{"formula": "low-density amorphous InGaZnO₄ (5.24 g/cm³)", "case": "O atom (bonded to 1 In and 2 Ga at 1.81 to 2.64 Å), quenched, defect-free, sample ID 4", "xc": "HSE06 on r2SCAN geometries", "remark": "such values missed their lab check; a learned potential made the glass", "C_Q(¹⁷O) [MHz]": 4.51}